When perovskite MnHgO3 is calculated with r²SCAN+U, the enthalpy of formation is -1.2 eV/atom. When Mn3CrLi2As3 (C2/m) is calculated with DFT (r2SCAN), the enthalpy of formation is -0.5 eV/atom. We ran hybrid DFT (HSE06) on ordered AlAs0.5P0.5 (I-42d) and found that its enthalpy of formation is -0.7 eV/atom. We ran DFT-PBE on Na2B2S5 (Cmcm) and found that its enthalpy of formation is -0.7 eV/atom. When TaLaBa2O6 (C2/m) is calculated with DFT (r2SCAN), the enthalpy of formation is -3.4 eV/atom. When InAuLi2 (F-43m) is calculated with DFT (r2SCAN), the enthalpy of formation is -0.5 eV/atom. We ran DFT (r2SCAN) on Nd2O3 (Pmmn) and found that its enthalpy of formation is -3.6 eV/atom. In experiments on Nd2O3 (P-3m1), the formation enthalpy is -438 kcal/mol, or -3.8 eV/atom. When AlKICl3 (Pnma) is calculated with DFT (r2SCAN), the enthalpy of formation is -1.8 eV/atom. We ran DFT (r2SCAN) on CsCo4S4 (Cmmm) and found that its enthalpy of formation is -0.6 eV/atom. When BiAgCa (P6_3mc) is calculated with HSE06+D3, the enthalpy of formation is -0.7 eV/atom. When Ba2NiTcO6 (Fm-3m) is calculated with hybrid DFT (HSE06), the enthalpy of formation is -2.1 eV/atom. We ran DFT (r2SCAN) on Al2CsF6 (R-3m) and found that its enthalpy of formation is -3.4 eV/atom. We ran r²SCAN+rVV10 on GaTlS2 (I4/mcm) and found that its enthalpy of formation is -0.7 eV/atom. We ran hybrid DFT (HSE06) on AlGaLa2O6 (R-3) and found that its enthalpy of formation is -3.1 eV/atom. When Sr2AsF (Cmcm) is calculated with DFT (r2SCAN), the enthalpy of formation is -2.3 eV/atom. When ErRhIrSi2 (P4/nmm) is calculated with DFT-PBE, the enthalpy of formation is -1.1 eV/atom. We ran DFT (r2SCAN) on MgBaSe2 (R-3m) and found that its enthalpy of formation is -1.8 eV/atom. We ran DFT (r2SCAN) on ZnCr4SiB4 (Cmmm) and found that its enthalpy of formation is -0.3 eV/atom. When Sc2Co3F15 (Pmm2) is calculated with r²SCAN+U, the enthalpy of formation is -3.0 eV/atom. When La2MnVO6 (R-3) is calculated with r²SCAN+U, the enthalpy of formation is -3.1 eV/atom. We ran DFT (r2SCAN) on Np2CsO7 (P4mm) and found that its enthalpy of formation is -2.7 eV/atom. We ran DFT (r2SCAN) on Rb2InGaH4 (Pmma) and found that its enthalpy of formation is -0.3 eV/atom. When SrN (C2/m) is calculated with DFT-PBEsol, the enthalpy of formation is -0.6 eV/atom. When Mo2MnO4 (P2) is calculated with DFT (r2SCAN), the enthalpy of formation is -1.8 eV/atom.